{"compound": "Sr2PdGa4Ge3", "space_group": "P-4m2", "method": "r²SCAN", "average volume per atom [A^3/atom]": 21}
{"compound": "Ca₃Mg₂FeC₆O₁₈", "space_group": "P1̄", "method": "r2SCAN+U", "E_above_hull [meV atom⁻¹]": 0.0, "ρ [g/cm3]": 3.01}
{"compound": "C₁₄H₂₄Cl₂N₄O₁₀", "space_group": "P1̄", "method": "r2SCAN+rVV10 shifted to the HSE06 gap", "refractive index n at 17° from [010] (λ = 589 nm)": 1.56, "index of refraction at 589 nm for light polarized 39° from the c-axis": 1.73, "refractive index at 589 nm in a direction 7° from the a axis": 1.76}
{"compound": "In₅PdSr", "space_group": "P4/mmm", "method": "r²SCAN", "K_0 [GPa]": 53}
{"compound": "VCr₃Li₄O₈", "space_group": "P2/m", "method": "r2SCAN+U shifted to the HSE06 gap", "n(589 nm, E ⊥ ab)": 1.95, "refractive index along the a axis at 589 nm": 2.12, "refractive index along the b axis at 589 nm": 2.14}
{"compound": "ZnCuIr", "space_group": "P3m1", "method": "r²SCAN", "average Bader charge of Ir [e]": -0.43, "average Bader charge of Cu [e]": 0.09, "average Bader charge of Zn [e]": 0.34}
{"compound": "Ga₄ZnTi₅", "space_group": "P4/mmm", "method": "r²SCAN", "mean atoms-in-molecules (AIM) basin volume for Ti [Å^3]": 12.0, "mean atoms-in-molecules (AIM) basin volume for Zn [Å^3]": 18.4, "mean atoms-in-molecules (AIM) basin volume for Ga [Å^3]": 19.1}
{"compound": "MnCs₂Te₃", "space_group": "Cmcm", "method": "r2SCAN+rVV10", "absolute local spin moment on Mn including SOC [μB]": 4.04}